First-principles data

Formula  Symmetry  System  Theory  Remark  Result
AlGaSnBi₂  P4/nmm  1/1 superlattice  DFT-LDA  -  R(589 nm) 82.35 %; index of refraction at 589 nm 1.849; extinction coefficient at 589 nm 5.813; index of refraction at 193 nm 0.363; extinction coefficient at 193 nm 1.998
MgZn₃Hg₂S₂Se₄  Cm  -  DFT (PBEsol)  -  formation energy -0.6 eV atom⁻¹
AuCuCoSn  Pmmm  -  HISS  -  density of electronic states g(E) within roughly 0.4 eV on either side of the Fermi level 0.340 states/eV per atom
MnNbCo₄  Pmma  2/2 superlattice  DFT (PBEsol)  -  net spin moment 1.1 Bohr magnetons per atom
PbMgSeTe  P6₃mc  -  PET-OMat-S (machine-learned potential)  -  bulk modulus B_0 27 GPa
Ta₂RhAuCo₂Cd₂  P-4m2  2/2 superlattice  DFT (PBEsol)  -  formation energy 0.0 eV atom⁻¹
SnSi₄C  Cm  -  r2SCAN meta-GGA  -  atomic volume 18 Å^3/atom
OsRuAl4  Pmc21  1 + 1 superlattice  TASK  -  computed electronic band gap 0.0 eV
monoclinic fergusonite LuNbO₄  -  -  DD-PBE0  -  computed electronic band gap 5.8 eV
Mg₃ZnSeSTe₂  Pm  2/2 superlattice  HSE06 hybrid DFT  -  computed electronic band gap 2.3 eV
Ti₄Ga₂GeC  P-6m2  2/2 superlattice  r2SCAN meta-GGA  -  formation energy -0.6 eV atom⁻¹
La2Au8InAg  P-4m2  1 + 1 superlattice  DFT (PBEsol)  -  bulk modulus B_0 121 GPa
A-type Ce₂O₃  -  -  TM  -  net spin moment 0.4 Bohr magnetons per atom
BaPtGaSnGe  Amm2  2/2 superlattice  r2SCAN meta-GGA  -  atomic volume 24 Å^3/atom
TiNb  Pmmn  -  r2SCAN meta-GGA  -  length of lattice vector a 3.324 Å; lattice parameter b 4.714 Å; length of lattice vector c 8.969 Å; mass per unit volume 6.654 g/cm3; average nearest-neighbour interatomic distance 2.753 Å; average distance between Nb and its 8 nearest neighbours 2.822 Å
NaLiLaBiSe₄  Pm  2/2 superlattice  r2SCAN meta-GGA  -  computed electronic band gap 1.8 eV
YbPdPtPb  P4/mmm  1/1 superlattice  r2SCAN meta-GGA  doubtful: two programs disagree under PBEsol  density of electronic states g(E) within roughly 0.4 eV on either side of the Fermi level 0.359 states/eV per atom
matlockite-type BaFI  -  -  DFT-LDA  -  electron effective mass m* 0.42 m0
Pd₂Pt₂NiCu₃  P4mm  1/1 superlattice  SevenNet-0 (machine-learned potential)  -  Debye temperature Θ_D from the average sound velocity 287.7 K
GaAlSeS  -  free-standing 2D crystal  HSE06+D3  -  length of lattice vector a 3.665 Å; average nearest-neighbour interatomic distance 2.386 Å; z_max − z_min of the atomic positions 4.686 Å
Cs₂AuCuTeSe  Cm  1/1 superlattice  HSE06 hybrid DFT  -  electron effective mass m* 0.39 m0
Zr₂PtCo₃Si₂Ge₂  Pmm2  1/1 superlattice  MACE-MPA-0 (machine-learned potential)  -  Debye temperature Θ_D from the average sound velocity 356.8 K
LaPt₄  I4/mmm  -  HSE06 hybrid DFT  -  formation energy -0.6 eV atom⁻¹
GdInO₃  P3m1  1/1 superlattice  DSH  -  largest single-site spin moment (m_max) 6.923 μ_B
NbCrB3  Amm2  1 + 1 superlattice  PBEsol+DMFT  -  maximum dynamically screened moment of a d shell in the paramagnetic state 0.879 μ_B; largest instantaneous d-shell moment m_inst 2.093 μ_B; quasiparticle mass renormalisation 1.694
AgNi  Cmmm  -  WC  -  net spin moment 0.2 Bohr magnetons per atom
WV₄Al  F-43m  -  DFT (PBEsol)  -  density of electronic states g(E) within roughly 0.4 eV on either side of the Fermi level 1.216 states/eV per atom
TaTiNb4Mo6  Cmmm  1 + 1 superlattice  DFT (PBEsol)  -  computed electronic band gap 0.0 eV
ScNiAl₂  Cmcm  -  MS0  -  computed electronic band gap 0.0 eV
Ba₂La₂Cu₂Se₃S₃  P-1  2/2 superlattice  r2SCAN meta-GGA  -  electron effective mass m* 0.59 m0
LiTlBr₂Cl₂  P2₁/m  2/2 superlattice  DFT-LDA  -  formation energy -1.3 eV atom⁻¹
TiCuAu  P6/mmm  1 + 1 superlattice  EAM (force field)  -  c44 8.48 GPa; Poisson's ratio ν_H in the Hill approximation 0.407; v_L (polycrystal) 3.751 km/s; transverse elastic wave velocity in the polycrystal 1.484 km/s; Debye temperature Θ_D from the average sound velocity 197.8 K